DFT results

NaTl<sub>2</sub>In<sub>3</sub>I<sub>6</sub> (C2/m, #12) by r2SCAN+rVV10 → field gradient Vzz (Na) -0.80 ×10²¹ V/m², field gradient's asymmetry (Na) 0.25, quadrupole coupling size (Na) 2.00 MHz, highest NQR line (Na) 1.01 MHz, field gradient Vzz (Tl) 7.99 ×10²¹ V/m², field gradient's asymmetry (Tl) 0.17